formula & space group & system & method & remark & result \\
\hline
Sr5InGa5 & #187 & Sr_i× center, periodic cell with 33 atoms & HSE & - & density of states within about 0.4 eV of the Fermi level 0.397 states/eV per atom \\
WMoRh2 & #25 & - & rMS-RPBEl & - & density of states within about 0.4 eV of the Fermi level 0.759 states/eV per atom \\
La2FeZnC & #123 & - & rev-vdW-DF2 & - & density of states within about 0.4 eV of the Fermi level 0.749 states/eV per atom \\
AuCu & #221 & - & HSEsol & - & density of states within about 0.4 eV of the Fermi level 0.214 states/eV per atom \\
TiSbTe & #12 & - & r²SCAN & doubtful: the average over energy may be far from the value at the Fermi level itself, and can even change the other way & density of states within about 0.4 eV of the Fermi level 0.252 states/eV per atom \\
Pt2Si3 & #194 & Rh_Si center (6-fold site), 16.7% Rh doping & GGA-PBEsol & - & density of states within about 0.4 eV of the Fermi level 0.409 states/eV per atom \\
Ti5Cu3Al2 & #156 & Al_Ti× center (site 4 of 5), periodic cell with 40 atoms & HISS & - & density of states within about 0.4 eV of the Fermi level 0.464 states/eV per atom \\
La2HfRh4Ge3 & #115 & V_Rh× center (site 1 of 3), periodic cell with 30 atoms & r²SCAN & - & density of states within about 0.4 eV of the Fermi level 0.570 states/eV per atom \\
Ti2FeIr2CuAl2 & P-4m2 & Au substituting for Cu, 1 in 4 & TM & - & density of states within about 0.4 eV of the Fermi level 0.489 states/eV per atom; spin polarisation near the Fermi level 34.74 %; net spin moment of the cell 1.767 μB; largest spin moment on one atom 0.757 μB \\
BaFe2Al9 & P6/mmm & - & LDA & - & density of states within about 0.4 eV of the Fermi level 0.590 states/eV per atom \\
W2TiMoSe8 & Pmm2 & - & HSE12s+SOC & - & density of states within about 0.4 eV of the Fermi level 0.217 states/eV per atom \\
NbIrCo2 & #123 & V_Co× center, periodic cell with 32 atoms & HSE12s & - & density of states within about 0.4 eV of the Fermi level 0.283 states/eV per atom \\